{"formula": "the gas-phase dissociative ionization e⁻ + AlMe3(NMe3) → AlMe2(NMe3)⁺ + CH3 + 2 e⁻", "xc": "CCSD(T)//ωB97X-D3(BJ)", "remark": "not checked against measurements", "thermodynamic threshold energy at 0 K [eV]": 8.37}
{"formula": "(V_N + F) near the interface of Al0.25Ga0.75N(0001) with overlying Al2O3", "case": "1.5 Å into the Al0.25Ga0.75N from interface 1, the Ga face, (0001), of Al0.25Ga0.75N against Al2O3", "xc": "DFT (r2SCAN)", "remark": "one site in one model; the defect moves or rebonds away from this site; not checked against measurements", "energy change upon passivation, with atoms supplied by or released as F2 molecules and the Fermi energy at the center of the Al0.25Ga0.75N bandgap (negative when exothermic) [eV]": -3.48, "energy of passivation by HF with release of 1/2 H2 (exothermic if negative), Fermi level at mid-gap of Al0.25Ga0.75N [eV]": -0.66}